r2SCAN+rVV10 gives the reaction Zn* + 2 Cl* + 2 CH3CN(g) → Zn vacancy + ZnCl2(CH3CN)2(g) at a top Zn atom (originally bonded to 4 Cl) on (100) face of ZnCl2 in the δ phase (1.82 nm² surface cell) (remark: not checked against measurements) an overall reaction energy per atom removed of 1.33 eV.

harmonic transition-state theory on r2SCAN+rVV10//rev-vdW-DF2 predicts that scission of surface-bound Mo(CO)(NO) into surface-bound Mo(NO) and CO on Mo(110) (remark: the same calculation in rev-vdW-DF2 missed its lab check on barriers; a ligand is bound by another atom than usual) has a log10 of the backward rate constant in site⁻¹ s⁻¹ at 300 °C and unit coverages of 7.0.

r2SCAN with semicore states predicts that a Zn atom (bonded to 4 O at 1.89 to 2.02 Å) in amorphous InGaZnO4 of low density (5.53 g/cm³) (defect-free, quenched sample 7) (remark: such values missed their lab check; a learned potential made the glass) has a ⁶⁷Zn quadrupole coupling constant (C_Q) of 32.4 MHz.

r2SCAN meta-GGA predicts that an O atom (bonded to 1 Ga and 2 Zn; 2.75 Å from the defect) at an O vacancy (charge 0; the missing O was bonded to 4 Zn; nearest metals Zn at 1.5 Å, Zn at 1.5 Å, Zn at 1.8 Å, Ga at 2.9 Å and Zn at 3.0 Å) in gallium zinc oxide (amorphous, 1 Ga per 2 Zn) (remark: not checked against measurements; a learned potential made the glass; with the core hole its sign may differ) has an initial-state ΔBE(O 1s) vs. the O mean in the defect-free film of -0.69 eV and a ΔEB(O 1s, initial state) with respect to the same site in the defect-free cell of -0.17 eV.

harmonic transition-state theory on r2SCAN+rVV10//rev-vdW-DF2 gives the decomposition SiCl2F2* → SiCl2F* + F* over Si-terminated IrSi(011), indexed with b < a < c (remark: the same calculation in rev-vdW-DF2 missed its lab check on barriers; further bonds break past the saddle) a log10 of the forward rate constant in s⁻¹ at 200 °C of 4.1, a log10 of the forward rate constant in s⁻¹ at 300 °C of 5.5, a log10 of the forward rate constant in s⁻¹ at 400 °C of 6.5, a log10 of the backward rate constant in site⁻¹ s⁻¹ at 300 °C and unit coverages of -8.6 and a log10 of the fraction of gas-phase collisions with the surface that lead to reaction at 300 °C of -6.9.

TASK predicts that a Ge dangling bond (backed by three Ge) with N in place of the Ge near the interface of Al2O3 on Ge(001) (0.5 Å into the Ge from interface 2, the lower (001) face of Ge against Al2O3) (remark: one site in one model; the same calculation in HSE06 missed its lab check) has a thermodynamic transition level ε(0/-1) relative to the Ge valence band maximum of 0.63 eV.

ωB97M-V//r2SCAN+rVV10 gives the reaction O-H* + SiMe3(NMe2) → O-SiMe3* + HNMe2 (SiMe3(NMe2) = (dimethylamino)trimethylsilane) on α-cristobalite SiO2(101) with 4.9 single silanols per nm² (1.63 nm² cell) (remark: r2SCAN+rVV10 missed its lab check on barriers) an activation barrier relative to the adsorbed state of 0.49 eV and a transition-state energy referenced to the reactants at infinite separation of -0.48 eV.

HSE06 hybrid DFT predicts that the polar Pca2₁ phase of ZrO2 with 6.25 cat.% La and compensating vacancies on 1.56% of O sites, the La filling adjacent cation planes perpendicular to b in turn (Zr30La2O63 supercell, cell shape and volume relaxed to zero stress) (remark: not checked against measurements) has a mean high-frequency relative permittivity of 4.63.

LDA on r2SCAN+rVV10 geometries gives a substrate-free ultrathin film of anatase-type TiO2 (parent space group I41/amd, (100) orientation, 8 cation layers) (both in-plane lattice parameters strained by -2%, bare faces) (remark: not checked against measurements; these methods wrongly put other TiO2 phases below rutile) an energy relative to the bulk rutile (P42/mnm) phase without strain of 203.4 meV per cation and an energy of the equally strained crystal that it was cut from relative to the bulk rutile (P42/mnm) phase without strain of -30.9 meV per cation.

DD-PBE0 predicts that substitutional Cl at the O site in a-InGaZnO with In:Ga:Zn = 2:1:1 (averaged over sites, EF = CBM, ½Cl2 and ½O2 references) (remark: a learned potential made the glass; not checked against measurements; some of its traps are shallow in r2SCAN, and may ionise in a larger cell) has a charged-state formation energy (q = -1) of 2.58 eV.

PBE0-D3(BJ) on r2SCAN+rVV10 geometries predicts that the reaction Si-Si + NH3 → Si-NH2 + H-Si of one molecule with one Si-Si bond in hydrogenated amorphous silicon carbide (SiC:H) with 42% H (modelled as Si40C44H60) (at one 2.39 Å bond picked for a low product, with the attacked Si bonded to 1 H, 2 C and 1 Si, and the leaving Si to 2 C and 2 Si at angles of 95°, 115° and 130° to the bond) (remark: the glass is a bond-switching model) has a calculated HOMO–LUMO gap at Γ of the initial molecule-free cell of 4.35 eV, a calculated Eg(Γ) of the cell in the reactant complex of 4.38 eV, a calculated Γ-point band gap of the cell at the transition state of 4.31 eV and a calculated zone-center band gap of the reacted supercell of 4.36 eV.

r2SCAN+rVV10 predicts that NH3 adsorbed on bare Ge(111), with adatoms and rest atoms (2×2) (coverage 0.60 per nm², intact) (remark: a bond of the surface opens) has a sum of the net atomic Bader charges over the adsorbate of 0.15 e and a ΔE_vac on adsorption of -0.50 eV.

r2SCAN+rVV10 predicts that Mg/Hf co-substituted wurtzite GaN with cation-site fractions of 25% Mg and 25% Hf (no applied stress, one quasirandom Ga24Mg12Hf12N48 supercell, single-domain homogeneous reversal by way of the h-BN-type structure) (remark: not checked against measurements) has an energy barrier to polarisation reversal, ΔEb of 115.5 meV per formula unit, an energy of the switched state referenced to the as-built state, dopants staying on the same sites of -1.7 meV per formula unit and a c-axis spontaneous polarization, half the polarization change on switching of 109.3 μC cm⁻².

transition-state theory on rev-vdW-DF2//r2SCAN+rVV10 predicts that the reaction Ru(tmm)(CO)3 → Ru(tmm)(CO)2* + CO* (Ru(tmm)(CO)3 = tricarbonyl(trimethylenemethane)ruthenium) at a full inhibitor layer of 2,2,6,6-tetramethyl-3,5-heptanedione (enol) (bound by Hthd → C11H19O2* + ½ H2; 1.3 per nm²), less one molecule per cell, on bare Cu(111) (1.48 nm² cell, gas at 10 Pa) (remark: not checked against measurements; an unconfirmed saddle; the inhibitors move aside, over an unknown barrier; with estimated vibrations) has an activation energy of the reaction from the adsorbed state, from the local Arrhenius slope at 250 °C of 0.52 eV, a log10 of the surface reaction rate constant relative to the adsorbed state, k in s⁻¹, T = 250 °C of 8.1, a log10 kr (reverse reaction, kr in s⁻¹) at 250 °C of 3.6 and a log10 of the one-way (forward) rate per site in s⁻¹ at 250 °C, with no reverse reaction of 1.6.

r2SCAN + Landauer transport predicts that O-doped Σ5 (210)[001] symmetric tilt grain boundary in fcc Rh (interstitial solute, areal density 6.19 nm⁻²) (remark: this method missed its lab check on pure metals' clean boundaries; may not be converged) has a change in specific resistance relative to the clean grain boundary of 0.205 fΩ m², a resistance-area product of 0.514 fΩ m², a R̄ of 54.8 % and a Landauer G/A of 1.066 ×10¹⁵ S/m².

r2SCAN meta-GGA predicts that an In atom (bonded to 6 O; 3.16 Å from the defect) at interstitial H (charge -1; as H on metal; nearest metals Ga at 1.6 Å, Ga at 2.4 Å, Zn at 2.4 Å, Zn at 2.9 Å and In at 3.2 Å) in amorphous 5:1:6 indium-gallium-zinc oxide (remark: not checked against measurements; a learned potential made the glass; usually not the lowest form at this charge; without the cell's charged background, about 0.2 eV higher per unit of positive charge; with the core hole its sign may differ) has an initial-state ΔBE(In 1s) vs. the In mean in the defect-free film of 0.33 eV and a ΔEB(In 1s, initial state) with respect to the same site in the defect-free cell of 0.27 eV.